Computed values

Y3Ru2Ga9 (Immm), (001) surface by DFT (r2SCAN) -> work function 3.66 eV
Hg8Bi (I4/mmm, No. 139), (211) surface by r²SCAN+rVV10 -> work function 4.25 eV
HfAu (P4/nmm, No. 129), (110) surface by DFT (PBEsol) -> work function 4.47 eV
Cr3AlB4 (Pmmm, No. 47), (001) surface by DFT (r2SCAN) -> work function 4.00 eV
ZrCu4Ag (F-43m, No. 216), (110) surface by DFT (r2SCAN) -> work function 4.48 eV
Sc2IrGa (Fm-3m, No. 225), (110) surface by DFT (r2SCAN) -> work function 3.73 eV
Hf2TaMn3 (P6_3/mmc, No. 194), (10-10) surface by DFT (r2SCAN) -> work function 3.83 eV
Pr2Rh2Cu (Cmce, No. 64), (021) surface by DFT (r2SCAN) -> work function 2.49 eV
Zr2CuSi4 (Cmcm, No. 63), (171) surface by r²SCAN+rVV10 -> work function 4.40 eV
TiV3 (Fm-3m, No. 225), (210) surface by DFT (r2SCAN) -> work function 3.76 eV
Hf5Ru3 (P4/mmm, No. 123), (110) surface by DFT (r2SCAN) -> work function 4.19 eV
ordered Hf0.75Zr2.25O (R32, No. 155), (01-15) surface by DFT (r2SCAN) -> work function 3.27 eV